DFT results

[r2SCAN+U] MoO4Sc (Pbcn): E above hull = 37 meV atom⁻¹, density = 4.92 g/cm^3